DFT results

## transition state for the gas-phase ligand-exchange reaction ZrF$_4$ + SiH$_2$Cl$_2$ → ZrHF$_3$ + SiHCl$_2$F, step 1 of 2 on the singlet surface
ωB97X-D3(BJ) results
zirconium–fluorine distance for the bond that the reaction cleaves: 2.21 Å
MBO of the Zr–F bond that breaks in the reaction: 0.31
silicon–hydrogen distance for the bond that the reaction cleaves: 1.60 Å
MBO of the Si–H bond that breaks in the reaction: 0.64
zirconium–hydrogen distance for the bond that the reaction forms: 2.09 Å
Mayer bond order (MBO) of the Zr–H bond created during the reaction: 0.30